First-principles data

According to r²SCAN + transition-state theory with a kT/h prefactor, a threefold-coordinated Ga with a dangling bond, bonded to two As and one O, near the interface of Al2O3 on the cation-terminated In0.5Ga0.5As(001) surface (0.5 Å into the In0.5Ga0.5As from interface 2, the lower cation-terminated (001) face of In0.5Ga0.5As against Al2O3, total charge 0, reaction: Ga-H + H2O → Ga-OH + H2) (remark: one path at one site in one model; an end point may not be fully relaxed; more than one step, with one saddle converged; not checked against measurements) has a common logarithm of the forward rate coefficient in s⁻¹, with zero-point correction, at 125 °C of 3.5 and a common logarithm of the forward rate coefficient in s⁻¹, with zero-point correction, at 400 °C of 7.6.
According to r²SCAN ΔSCF on r²SCAN+rVV10 geometries, a Co atom (in C6H5CoO; bonded to 6 C, and to 3 Ru of the surface) of reacted CoCp(CO)2 (split into C6H5CoO (on Ru) and CO (on Ru)) on bare (0001)-oriented ruthenium surface (adsorbate coverage of 0.99 per nm²) (remark: not checked against measurements; other products may be lower; less sure for a transition metal in a compound) has a core-level Co 2p3/2 binding-energy shift (relative to Co bonded to 7 C in gaseous CoCp(CO)2, after adding the adsorbate-free surface's work function) of -2.68 eV, an initial-state part of the Co 2p3/2 shift (relative to Co bonded to 7 C in gaseous CoCp(CO)2, after adding the adsorbate-free surface's work function) of 0.51 eV and a final-state (screening) part of the Co 2p3/2 shift (relative to Co bonded to 7 C in gaseous CoCp(CO)2, after adding the adsorbate-free surface's work function) of -3.19 eV.
At the ωB97M-V//ωB97X-D3(BJ) level, the unimolecular gas-phase decomposition of Bi(SH)2 to Bi(SH) + SH (remark: not checked against measurements) shows a bond cleavage energy at 0 K of 1.99 eV.
According to r2SCAN meta-GGA, an In atom (neighbours O at 2.10, 2.21, 2.28, 2.37 and 2.45 Å; H at 1.84 Å; nearest metal In at 3.12 Å; 1.84 Å from the defect) at interstitial H (charge -1; as H on metal; nearest metals In at 1.8 Å, Zn at 1.9 Å, In at 2.5 Å, In at 2.8 Å and Zn at 2.8 Å) in amorphous oxide of In and Zn in the atomic ratio 1:1 (remark: such values missed their lab check, which had only other elements; a learned potential made the glass; usually not the lowest form at this charge; the sign means little, as η is near 1) has a nuclear quadrupole interaction constant C_Q(¹¹⁵In) of -324 MHz and an EFG asymmetry parameter η of 0.97.
According to r²SCAN+rVV10, a single Mo adatom on Rh(111) with a quarter monolayer of Cl (remark: this method missed its lab check on metal adatoms; the adatom is metastable, as it's lower once it enters or rearranges the surface; the slab's magnetism may be an artefact; the added element's arrangement is assumed) has an adatom adsorption energy E_ads (gas-phase atom as zero, negative if bound) of -5.395 eV.
At the transition-state theory on rev-vdW-DF2//r²SCAN+rVV10 level, the reaction O-H* + HfCl4 → O-HfCl3* + HCl at a full inhibitor layer of acetylacetone (enol) (bound by Hacac + OH* → C5H7O2* + H2O; 2.8 per nm²), less one molecule per cell, on Cu2O(100) with 5.6 bridging OH/nm² (model of native copper oxide) (at a gas pressure of 10 Pa, in a 1.43 nm² simulation cell) (remark: not checked against measurements; with estimated vibrations) shows a kB T² d ln k/dT for the reaction from the adsorbed state at 250 °C of 1.07 eV.
According to r2SCAN meta-GGA, H interstitial in amorphous In-Ga-O (In:Ga = 1:5) (mean value over the sites) (remark: a learned potential made the glass; not checked against measurements; leaves out levels buried in the valence band, so may be too shallow; some of its traps are shallow in r2SCAN, and may ionise in a larger cell) has a filled Kohn-Sham defect level relative to the conduction band minimum (charge -1, as a hydroxyl beside two trapped electrons) of -0.93 eV.
According to transition-state theory on optB88-vdW//r²SCAN+rVV10, (ethylcyclopentadienyl)(pyrrolyl)ruthenium adsorbed on a full inhibitor layer of bis(dimethylamino)dimethylsilane (bound by SiMe2(NMe2)2 + H* → SiC4H12N* + C2H7N; 2.1 per nm²), less one molecule per cell, on a-SiO2 with a surface OH coverage of 4.1 per nm² (1.45 nm² of surface per supercell) (remark: not checked against measurements; one patch of a glass that a learned potential made; the reference layer relaxed to a lower form; the slab has a lower form; with estimated vibrations) has a kB T² d ln k_des/dT for molecular desorption at 250 °C of 1.25 eV, a log10 of the molecular desorption rate constant in s⁻¹ at 150 °C of 3.0, a log10 of the molecular desorption rate constant in s⁻¹ at 250 °C of 5.9 and a log10 of the molecular desorption rate constant in s⁻¹ at 350 °C of 7.8.